Q: What does PBEsol give for the (100) surface plane of ordered Hf₀.₅Ti₀.₅O₂ [I-4m2] (7.8 Å thick)?
A: The ionization potential is 6.91 eV.

Task: estimate the PBE result for a sheet of BiSbTe3.
Answer: ionization potential 5.20 eV

Q: What does HSEsol give for a two-dimensional (2D) nanosheet of SnZrS₄ [C2/m] (thickness of 2 layers)?
A: The ionization potential is 7.20 eV.

Task: estimate the HSE06 result for a two-dimensional (2D) nanosheet of BiSbTeSe₂ (remark: doubtful).
Answer: ionization potential 6.02 eV

Task: estimate the LDA result for the (010) surface plane of Ga₂AlLi₃S₃Se₃ [Cm] (16.5 Å thick).
Answer: ionization potential 5.64 eV

Q: What does HSE06@PBE give for a two-dimensional (2D) nanosheet of ordered Sn₀.₅Ge₀.₅S [Pmc2₁] (thickness of 3 layers) (remark: doubtful)?
A: The ionization potential is 4.27 eV.

Task: estimate the PBEsol result for the (11-20) surface plane of In₂NSb [R3m] (3.9 Å thick).
Answer: ionization potential 4.97 eV

Task: estimate the r2SCAN result for the (010) surface plane of NaNO₂ [Imm2] (5.4 Å thick).
Answer: ionization potential 6.71 eV

Task: estimate the PBE+D3 result for the (11-20) surface plane of ordered ZnS₀.₅Te₀.₅ [R3m] (6.2 Å thick).
Answer: ionization potential 5.43 eV

Q: What does r2SCAN give for the (101) surface plane of Ga₂ZnS₄ [I-42m] (18.6 Å thick)?
A: The ionization potential is 6.58 eV.

Task: estimate the PBEsol result for the (11-20) surface of Li2TaNbO6 [R-3] (10.4 Å film) (remark: doubtful: the cells may differ in a second way, such as a distortion that only some of them made, so their differences needn't come from the stated change).
Answer: ionization potential 6.85 eV

Q: What does PBE+D4 give for the (010) surface plane of CaSrSi [Pnma] (9.8 Å thick)?
A: The ionization potential is 2.87 eV.

Task: estimate the r2SCAN+rVV10 result for a (11-20)-oriented slab of CaKCO₃F (with a thickness of about 8 Å).
Answer: ionization potential 6.08 eV

Task: estimate the LDA result for the (110) surface plane of cassiterite (SnO₂) (6.8 Å thick).
Answer: ionization potential 7.97 eV
In experiments on SnO2 (P42/mnm), the ionisation energy is 8.6 eV.

Q: What does PBE give for the (100) surface plane of BiBaO₂Cl [Cmcm] (8.7 Å thick)?
A: The ionization potential is 4.50 eV.

Task: estimate the PBEsol+D3 result for a two-dimensional (2D) nanosheet of In₂Te₅ [Cmc2₁] (1L nanosheet).
Answer: ionization potential 5.00 eV

Task: estimate the PBE0@PBE result for the (11-20) surface plane of ordered Ge₀.₂₅Si₀.₇₅ [P3m1] (hydrogen-terminated film, 11.7 Å thick).
Answer: ionization potential 5.23 eV

Q: What does r2SCAN+rVV10 give for a two-dimensional (2D) nanosheet of ordered W₀.₅Mo₀.₅Te₂ [Cm] (1L nanosheet)?
A: The ionization potential is 4.98 eV.

Q: What does WC give for the (111) surface plane of cubic Ag₂O [Pn-3m] (10.9 Å thick)?
A: The ionization potential is 5.07 eV.

Task: estimate the LDA result for the (11-20) surface of InGaSb2 [P3m1] (6.8 Å film).
Answer: ionization potential 4.98 eV

Q: What does PBE+D3 give for a two-dimensional (2D) nanosheet of BiSbSeTe₂ [P2/m] (thickness of 2 layers)?
A: The ionization potential is 4.87 eV.

Q: What does PBE give for the (11-20) surface of In5PAs4 [R3m] (8.6 Å film)?
A: The ionization potential is 4.87 eV.

Task: estimate the HSE06@PBE result for the (100) surface plane of ordered AlP₀.₆As₀.₄ [Imm2] (5.9 Å thick).
Answer: ionization potential 5.93 eV

Q: What does r2SCAN give for the (110) surface plane of InSb-I (9.3 Å thick)?
A: The ionization potential is 4.80 eV.
Experimentally, it has an ionisation energy of 4.77 eV (single crystal, (110) face, photoelectric threshold).